silver (111)/NaTmS2 (0001) was studied in r2SCAN+rVV10, where its shortest distance across the interface equals 2.87 Å and its interface dipole barrier equals 1.61 eV.
a vertical gallium(II) sulfide/indium monoselenide heterostructure of monolayers was studied in r2SCAN+rVV10, where its binding energy Eb equals 11.8 meV Å⁻², its d_interlayer equals 3.47 Å and its interfacial dipole step ΔV equals -0.0565 eV.
Within HSE06 with r2SCAN's spin-orbit shift, BiTeBr on MgAl2S4 is found to have a theoretical bandgap of MgAl2S4 of 3.02 eV and a theoretical bandgap of BiTeBr of 1.41 eV.
InGaSb2 (100) [zincblende (110)]/InSbS3 (001) was studied in r2SCAN+rVV10, where its work per unit area to separate the interface into two free surfaces equals 0.164 J m-2, its shortest distance across the interface equals 2.94 Å and its interface dipole barrier equals 0.0374 eV.